Calculated properties

compound & symmetry & system & theory & result & observed \\
\hline
ordered HgAs1.5P0.5 & Pm & - & HSE & computed band gap 0.00 eV & - \\
LiAg4Au4 & I4/mmm & - & r²SCAN & average volume per atom 17.0 Å³/atom & - \\
Li2BC9 & Amm2 & - & r²SCAN & r2SCAN electron-phonon resistivity at 300 K in the lowest-resistivity direction 4.16 micro-ohm cm; ratio of the largest to the smallest principal resistivity calculated with r2SCAN 5.33; phonon contribution to the resistivity at 77 K (Ziman formula, r2SCAN meta-GGA) 0.35 micro-ohm cm; phonon-limited temperature coefficient of resistivity α (300 K) 0.636 % per K; Drude relaxation time at 300 K (r2SCAN) 44.4 fs; plasma energy ħω_p (r2SCAN) 4.05 eV & - \\
NaLiV2Mo2O12 & P1 & - & r²SCAN+rVV10 & average volume per atom 11.5 Å³/atom & - \\
Li4Ca(O2)3 & P-6c2 & - & the Bethe-Salpeter equation for an X-ray absorption spectrum (on r²SCAN's bands) & BSE-calculated cross-section σ at the first peak of the oxygen K-edge NEXAFS spectrum 5.41 Mb & - \\
La2Sn2O7 & Fd-3m & wavelength: 213, thickness: 1200, diameter: 40, bias: 3, gap: HSE06, bands: semilocal & a photodiode's simulation (drift-diffusion, with HSE06's gap and AMSET on r²SCAN's bands) & photodiode f_3dB 11.07 GHz; QE at 213 nm 100 %; bandwidth-efficiency product 11.07 GHz; saturation current density J_sat 2047.5 A/cm² & - \\
BiC2H2TeCl & P3 & - & rev-vdW-DF2 & density 5.10 g cm⁻³; decomposition energy ΔEd (compound minus competing phases) 28 meV per atom & - \\
Mg2HgSe3 & P3m1 & - & r²SCAN & average volume per atom 27.4 Å³/atom & - \\
Cs2PbGe & P-42c & - & HSE & computed Eg (direct) 1.30 eV; computed fundamental gap including spin–orbit effects 1.14 eV & - \\
ScGaTi4Nb2O16 & P2 & - & r²SCAN & ΔEf -3.12 eV atom⁻¹ & - \\
Sc4GaGe3O4 & P-42m & - & phonons alone in r²SCAN, at 300 K & conduction-electron mean free path at 300 K calculated with r2SCAN plus any correction for spin-orbit interaction 7.9 nm; r2SCAN electron-phonon resistivity at 300 K, SOC-corrected where applicable 19.41 micro-ohm cm & - \\
Na2BiSbSe4 & Cm & - & G0W0 from r²SCAN (with r²SCAN's spin-orbit coupling added) & minimum vertical band gap from one-shot GW with spin-orbit coupling 1.37 eV; computed Eg,dir − Eg (G0W0+SOC) 0.25 eV & - \\
BaSnIr2O6 & Cmcm & (001) surface & r²SCAN & valence band maximum below the vacuum level 1.53 eV & - \\
SnBrF & Pna21 & - & r²SCAN & ΔEf -1.64 eV atom⁻¹ & - \\
YMg3As3 & R-3 & - & GLLB-SC & computed GLLB-SC direct–fundamental gap difference 0.65 eV & - \\
TaWC2 & P63/mmc & - & r²SCAN & bulk modulus B 363 GPa & - \\
Cs3Sc(BO3)2 & P21/c & - & r²SCAN & ΔEf -2.63 eV atom⁻¹ & - \\
GdBiFe2O6 & R3 & - & r²SCAN & magnetization M 0.70 μ_B/atom & - \\
Te4Se & P3121 & - & r²SCAN+rVV10 & magnetization M 0.00 μ_B/atom & - \\
SrAg2SiSe4 & I-42m & - & Meep, on r²SCAN with the gap of HSE06 & wire-grid polarizer extinction ratio at 248 nm 41.4 dB; pass-axis transmittance of the wire grid at 248 nm 42 % & - \\
La3Ge6N11 & P4bm & gap: HSE06, wavelength: 589, thickness: 500 & r²SCAN with independent particles and HSE06's gap & polarization anisotropy of the absorption onset 0.12 eV; absorption coefficient at 589 nm 0.00 per μm; photovoltaic efficiency limit for an absorber thickness of 500 nm 0.0 %; ion-clamped dielectric constant within the independent-particle approximation (IPA) 5.16; V-number 25.3 & - \\
Hf4Ru7As6 & Im-3m & - & r²SCAN & ΔEf -0.71 eV atom⁻¹ & - \\
Ag2CdGeTe2Se2 & C2 & - & HSE & computed band gap 0.79 eV & - \\
MgBe4Te4S & P3m1 & - & r²SCAN+rVV10 & shear modulus G 34 GPa; tensile modulus 87 GPa & - \\
MoB2 & I41/amd & - & r²SCAN & shear modulus G 167 GPa; tensile modulus 428 GPa & MoB2 (phase not stated): Young's modulus = 569 GPa \\
La2Zn6Ge3 & P-62m & - & r²SCAN & ΔEf -0.51 eV atom⁻¹ & - \\
Li3YSb2 & P-3m1 & - & r²SCAN+rVV10 & bulk modulus B 48 GPa & - \\
PtAu3 & R-3m & - & r²SCAN & shear modulus G 32 GPa; tensile modulus 90 GPa & - \\
Pb3BiNiNb3O13 & Pc & - & r²SCAN & magnetization M 0.00 μ_B/atom & - \\
Zr2V2C3 & C2/m & (201) surface plane & r²SCAN & electron work function 3.71 eV & - \\
TiNbRu2 & Fm-3m & spin-orbit: if heavy & isotropic Eliashberg theory in r²SCAN & isotropic Eliashberg Tc (r2SCAN, SOC-corrected where applicable) 15.9 K & - \\
BaPdF4 & Cmc21 & - & r²SCAN+rVV10 & computed band gap 2.02 eV & - \\